Simulation summary

Q: What does HSE06 on r2SCAN+rVV10 geometries give for tetragonal HfO2:Sr,Ta (P42/nmc, 3.12% Sr and 6.25% Ta relative to all cations) (zero stress, one Hf29Ta2SrO64 special quasirandom structure (SQS)) (remark: the same calculation in r2SCAN+rVV10 missed its lab check; the tetragonal cell is distorted, and is tetragonal only on average)?
A: The E − E_Pca2_1 is 44.0 meV per formula unit.

Task: estimate the HSE06-D3(BJ)//r2SCAN+rVV10 result for the reaction O-H* + BF3 → O-BF2* + HF (first ligand exchange) on hydroxylated α-cristobalite SiO2(101) (single silanols, 4.9 OH/nm²) (lateral cell size 1.63 nm²) (remark: not checked against measurements).
Answer: reactant adsorption energy (negative if bound) -0.64 eV, net energy change from isolated reactants to isolated products -0.02 eV, energy of reaction with all products still adsorbed, relative to the isolated reactants -0.57 eV and energy change on desorption of the product molecule (adsorbed → gas) 0.55 eV

Q: What does r2SCAN on HSE06 geometries give for C on N's site next to N on O's site in Si2N2O (Cmc21) (charge +1, spin 1/2, about C1 symmetry, nucleus: O with 2 Si at 1.61 to 1.62 Å, 4.95 Å from the atom with the most spin) (remark: in a test radical the isotropic part was over 25% off the all-electron value)?
A: The a_iso(¹⁷O) is -1.52 MHz and the electron–nuclear dipolar coupling constant T for ¹⁷O (A∥ = A_iso + 2T) is -0.25 MHz.

Q: What does HSE06 + transition-state theory with r2SCAN prefactors give for an O vacancy in amorphous In-Ga oxide (In:Ga = 1:2) (180-atom sample no. 4) (remark: a learned potential made the glass; not checked against measurements; corrected for the glass's own relaxation)?
A: The activation energy of the defect's diffusivity at charge +2, 100 to 400 °C is 1.45 eV and the log10 of the pre-exponential factor of the diffusion coefficient in cm²/s, q = +2, from 100 to 400 °C is -0.7.